- LiEuBi [Pnma]: r2SCAN+rVV10 magnetization M 2.33 Bohr magnetons per atom
- LaFe<sub>5</sub>Ga<sub>7</sub> intermetallic [Imm2]: r2SCAN + SOC orbital magnetic moment of lanthanum with spins along c -0.007 Bohr magnetons, La orbital moment for magnetization along the b axis -0.013 Bohr magnetons
- BaIr<sub>2</sub>Al<sub>5</sub> intermetallic [Immm], 193Ir Mössbauer spectrum: r2SCAN quadrupolar splitting for Ir 1.02 mm/s, iridium electric field gradient (V<sub>zz</sub>) 6.57 ×10²¹ V/m², iridium electric field gradient (EFG) asymmetry parameter 0.21
- barium magnesium antimonide Ba<sub>2</sub>Mg<sub>2</sub>Sb<sub>3</sub> [C2/m]: HSE06 + SOC n<sub>i</sub> at 300 K 6.4e+13 per cm³
- SrGa2As2 [P2/m], interstitial H: HSE06 trap level E<sub>t</sub> − E<sub>v</sub> (-1/+1) 0.25 eV, trap depth E<sub>c</sub> − E<sub>t</sub> (-1/+1) 0.58 eV
- Cu<sub>2</sub>O(110) (Pn-3m)/PbSe(110) (Fm-3m) interface: r2SCAN+rVV10 with HSE06 band edges (remark: this method missed its lab check) CBO (Cu<sub>2</sub>O relative to PbSe) 1.59 eV
- vanadium phosphide VP<sub>4</sub> [C2/c]: r2SCAN C<sub>44</sub> 23.8 GPa, C<sub>25</sub> -4.5 GPa
- Pd12Au6Sb [R-3]: r2SCAN gold electric field gradient (V<sub>zz</sub>) -0.90 ×10²¹ V/m², gold electric field gradient (EFG) asymmetry parameter 0.47, Au NQCC (absolute value) 11.9 MHz, highest NQR transition frequency for Au 6.18 MHz
- yttrium bismuth oxide YBiO<sub>3</sub> [R3c], Bi on the Y site (BiY), in the growth that favours it most: r2SCAN with HSE06 band edges (remark: further charges may be stable) energy of formation for net charge 0 with the electron chemical potential at the VBM 0.35 eV
- Aurivillius-phase BaBi<sub>2</sub>Nb<sub>2</sub>O<sub>9</sub>, electrons: HSE06 + SOC maximum PF/τ at 300 K 11 ×10¹⁰ W/(m K² s), maximum PF/τ at 600 K 31 ×10¹⁰ W/(m K² s), maximum PF/τ at 900 K 49 ×10¹⁰ W/(m K² s)
- Ru3PtGa4 [Pmmm]: r2SCAN platinum electric field gradient (V<sub>zz</sub>) 14.1 ×10²¹ V/m², platinum electric field gradient (EFG) asymmetry parameter 0.49
- WFePt4 [P4/mmm]: r2SCAN + SOC orbital contribution to the Fe magnetic moment with spins oriented along the a axis 0.047 Bohr magnetons
- lithium lanthanum tantalum oxide LiLa<sub>2</sub>TaO<sub>6</sub> [P2<sub>1</sub>/c]: GW (G0W0@r2SCAN) calculated energy gap 6.12 eV
- R-Nb<sub>2</sub>O<sub>5</sub> [C2/m], Nb-site Ti (TiNb), in the growth that favours it most: r2SCAN with HSE06 band edges (remark: further charges may be stable) energy of formation for net charge +2 with the electron chemical potential at the VBM -0.38 eV, energy of formation for net charge +1 with the electron chemical potential at the VBM 0.66 eV, energy of formation for net charge 0 with the electron chemical potential at the VBM 1.93 eV, energy of formation for net charge -1 with the electron chemical potential at the VBM 2.90 eV
- aluminum vanadium oxide AlV<sub>3</sub>O<sub>9</sub> [C2/c], O-site Cl (Cl<sub>O</sub>), site 8f at 0.17 0.04 0.85, in the growth that favours it most: r2SCAN with HSE06 band edges (remark: further charges may be stable) formation energy for E<sub>F</sub> in the middle of the band gap 0.53 eV
- Ba<sub>5</sub>Mg<sub>2</sub>Zn intermetallic [Pbam]: r2SCAN magnesium electric field gradient (V<sub>zz</sub>) 0.37 ×10²¹ V/m², magnesium electric field gradient (EFG) asymmetry parameter 0.55, Mg NQCC (absolute value) 1.77 MHz, highest NQR transition frequency for Mg 0.505 MHz, zinc electric field gradient (V<sub>zz</sub>) 3.23 ×10²¹ V/m², zinc electric field gradient (EFG) asymmetry parameter 0.31
- manganese gallium germanide MnGaGe [P4/nmm], neutral Ge monovacancy (VGe), Ge-rich: r2SCAN (remark: ends as Ga on Ge's site beside a vacancy of Ga) change in total magnetic moment 0.0 Bohr magnetons
- Ni<sub>2</sub>In on top of Ge(111): r2SCAN interfacial energy -0.45 J/m2
- copper aluminum selenide CuAlSe<sub>2</sub> [R3m]: r2SCAN vibrational Helmholtz free energy at 200 K 7 meV/atom
- vanadium silicide V<sub>7</sub>Si [I4/mmm]: r2SCAN product of resistivity and electron mean free path along the least favourable axis 13.0 ×10⁻¹⁶ Ω m²
- Fe<sub>0.66</sub>B<sub>0.17</sub>Hf<sub>0.09</sub>Co<sub>0.08</sub> amorphous alloy: r2SCAN (remark: a learned potential made the glass; the density missed its lab check) mean coordination by solid-angle shells 12.085, mean bond length by solid-angle shells 2.534 Å
- NiPd<sub>6</sub>Au<sub>2</sub> intermetallic [C2/m]: r2SCAN + SOC m<sub>orb</sub>(Ni) for M ∥ [−0.31 0 1] 0.078 Bohr magnetons, m<sub>orb</sub>(Au) for M ∥ [−0.31 0 1] 0.009 Bohr magnetons, Ni orbital moment for magnetization along the b axis 0.079 Bohr magnetons, Au orbital moment for magnetization along the b axis 0.011 Bohr magnetons
- magnesium sulfide MgS [P6<sub>3</sub>mc], electrons: r2SCAN + SOC highest power factor normalised by the relaxation time at 300 K with a Seebeck coefficient of magnitude no less than 100 microvolts per K 2.2 ×10¹⁰ W/(m K² s)
- CaPt<sub>2</sub>ZnAl intermetallic [I-4m2]: r2SCAN platinum electric field gradient (V<sub>zz</sub>) -22.3 ×10²¹ V/m², platinum electric field gradient (EFG) asymmetry parameter 0.05